Computed values

tetragonal Ga5CoHf (P4/mmm, no. 123) by WC => heat of formation -0.40 eV per atom